First-principles data

PBEsol predicts that RuOsTe2Se2 in C2 has an energy of mixing ΔE_mix (reference states: OsTeSe and RuTeSe, both in space group P2/m) of -0.761 meV atom⁻¹.